DFT results

compound, functional, work of interfacial separation [J/m^2], smallest cross-interface atomic separation [angstrom], interfacial dipole shift [eV]
rhombohedral bismuth selenide (0001) on a tetragonal Zr₃GeO₈(001) substrate, r2SCAN+rVV10, 0.33, 3.09, -0.46